Calculated properties

- strontium molybdenum telluride (Sr3MoTe5) (space group P2_1/m): r2SCAN formation energy from the elements -1.43 eV atom⁻¹
- SrCuAsF7 (space group P-1): r2SCAN formation energy from the elements -2.67 eV atom⁻¹
- intermetallic In2Sn (space group I4/mmm), no spin: r2SCAN formation energy from the elements 0.08 eV atom⁻¹
- CsCuPo3Se (space group P2_12_12_1): r2SCAN+rVV10 formation energy from the elements -0.36 eV atom⁻¹
- intermetallic LiMnRh4Al6 (space group P-3m1): r2SCAN formation energy from the elements -0.87 eV atom⁻¹
- TiMn3RuP4 (space group Pmc21): r2SCAN+rVV10 formation energy from the elements -0.71 eV atom⁻¹
- Ni3Pd4Ga (space group Im-3m): PBEsol formation energy from the elements -0.17 eV atom⁻¹
- scheelite YPO4: r2SCAN formation energy from the elements -3.23 eV atom⁻¹
- BiTiSiO5 (space group P2_12_12_1): r2SCAN+U+rVV10 formation energy from the elements -2.58 eV atom⁻¹
- NiSb2Te5 (space group P1): r2SCAN+rVV10 formation energy from the elements -0.13 eV atom⁻¹
- Sb2O5 (space group C2/c), no spin: r2SCAN+rVV10 formation energy from the elements -1.49 eV atom⁻¹; vs experimental value: Sb2O5 (C2/c): formation enthalpy -971.9 kJ/mol (298 K)
- ScPtGe2As5 (space group P4/nmm): r2SCAN+rVV10 formation energy from the elements -0.36 eV atom⁻¹
- calcium magnesium rhodium oxide (CaMgRh2O5) (space group P2_1/m): r2SCAN formation energy from the elements -1.92 eV atom⁻¹
- calcium phosphide (Ca3P2) (space group Pnma): r2SCAN formation energy from the elements -1.33 eV atom⁻¹; vs experimental value: Ca3P2 (phase not stated): formation enthalpy -120.5 kcal/mol
- B20 AuBe: r2SCAN formation energy from the elements -0.13 eV atom⁻¹
- lithium nickel molybdenum nitride (Li2NiMo3N6) (space group P6_322): r2SCAN formation energy from the elements -0.58 eV atom⁻¹
- CuSiO3 (space group C2/c): r2SCAN+U formation energy from the elements -2.11 eV atom⁻¹
- strontium tantalum hydride (Sr2Ta4H13) (space group F-43m): r2SCAN formation energy from the elements -0.36 eV atom⁻¹
- Cd2Zn5FeSnS9 (space group Cm): r2SCAN formation energy from the elements -0.79 eV atom⁻¹
- gallium nitride (Ga3N2) (space group Pm): r2SCAN formation energy from the elements -0.48 eV atom⁻¹
- LuMgTiH7 (space group Pm): r2SCAN+rVV10 formation energy from the elements -0.48 eV atom⁻¹
- lanthanum zirconium nitride (LaZr3N5) (space group Cm): r2SCAN formation energy from the elements -1.72 eV atom⁻¹
- copper beryllium oxide (Cu3Be2O5) (space group C2): r2SCAN+U formation energy from the elements -1.48 eV atom⁻¹
- GaO(OH)·H2O (space group P1), no spin: r2SCAN+U formation energy from the elements -1.38 eV atom⁻¹; vs experimental value: Ga(OH)3 (phase not stated): formation enthalpy -964.4 kJ/mol (298 K)
- strontium calcium indium nitride (SrCa2In2N4) (space group P2_1/m): r2SCAN formation energy from the elements -0.68 eV atom⁻¹
- Hf3GeC2 (space group Cmcm): r2SCAN formation energy from the elements -0.84 eV atom⁻¹
- hafnium oxide (HfO2) (space group Pbcn), no spin: r2SCAN+rVV10 formation energy from the elements -3.83 eV atom⁻¹; vs experimental value: HfO2 (phase not stated): formation enthalpy -271.5 kcal/mol (298 K)
- bismuth indium telluride (BiIn3Te6) (space group P-31m): r2SCAN+rVV10 formation energy from the elements -0.35 eV atom⁻¹
- strontium cobalt ruthenium oxide (Sr4Co3RuO12) (space group I4_1/a): r2SCAN+U formation energy from the elements -2.01 eV atom⁻¹
- calcium silver vanadium oxide (CaAg2VO4) (space group P4_2/mcm): r2SCAN+U formation energy from the elements -1.74 eV atom⁻¹
- magnesium palladium fluoride (MgPdF5) (space group Cm): r2SCAN formation energy from the elements -2.38 eV atom⁻¹
- copper gold tantalum selenide (CuAuTa2Se5) (space group Pm): r2SCAN+rVV10 formation energy from the elements -0.59 eV atom⁻¹